Computed values

DFT (r2SCAN) gives CaHfIr2 (space group #225) a net magnetic moment μ of 0.0 μB/atom.
r2SCAN+U+rVV10 predicts that Ba16Mn7SnI48 (space group #2) has a cell volume per atom of 40 Å³/atom.
DFT (r2SCAN) predicts that PrScO3 (space group Pnma) has a density of 5.91 g/cm^3 and a decomposition energy ΔEd (compound minus competing phases) of -60 meV per atom. When it is measured, the density is 5.965 g/cm³ (perovskite, from unit-cell volume).
DFT (r2SCAN) predicts that Fe6AlGe (space group #166) has a maximum on-site magnetic moment of 2.68 Bohr magnetons, a volume magnetization μ0M of 1.78 T, a Fermi-level spin polarization magnitude of 62 % and a ferromagnetic stabilization energy relative to the lowest competing magnetic order of 29 meV per magnetic atom.
r2SCAN+rVV10 gives Ga3AsTe3 (space group #8) a density of 5.59 g/cm^3, a decomposition energy ΔEd (compound minus competing phases) of 22 meV per atom and an energy of cohesion of 3.19 eV atom⁻¹.
DFT (r2SCAN) gives monoclinic zinc diarsenide a density of 5.12 g/cm^3, a decomposition energy ΔEd (compound minus competing phases) of -92 meV per atom and an energy of cohesion of 2.62 eV atom⁻¹. In experiments on ZnAs2 (P21/c), the density is 5.08 g/cm³.
HSEsol predicts that Hg17Be15Te32 (space group #82) (spin-unpolarized) has a cell volume per atom of 28 Å³/atom.
r2SCAN+rVV10 predicts that a (201)-oriented La4AuTe3 surface (space group #65) has a WF of 2.9 eV.
DFT (r2SCAN) predicts that Ga4GeC4 (space group #186) (remark: no self-trapped carrier was found) has a STH binding energy of 0.00 eV.
HSE06 with spin-orbit coupling where it matters, at 300 K gives trirutile zinc antimonate a density of states effective mass for electrons mde with the HSE06 hybrid functional of 0.26 m_0.
DFT (r2SCAN) gives LiCu24Al7 (space group Imm2) a bulk modulus of 145 GPa.
DFT (r2SCAN) gives the point defect B_{i} in PdPt8 (space group #139) an interstitial boron binding energy of 0.53 eV, a partial atomic volume of a single added B atom of 8.7 Å3 and a change in total cell magnetisation on addition of one boron atom of -3.72 Bohr magnetons.